{"formula": "α-cristobalite SiO2(101) with 4.9 single silanols per nm²", "case": "band of the bend of OH bonded to Hf (mixed with the torsion of OH bonded to Si; one mode per cell) at the reacting site after the step O-HfCl3* + H2O → O-HfCl2(OH)* + HCl (earlier: HfCl4 binds at O-H and loses Cl as HCl), 1.6 nm² cell", "xc": "PBEsol", "remark": "not checked against measurements; the product may have lower forms; rough, from few k-points", "in-plane IR intensity per cell (x + y) [km/mol]": 160}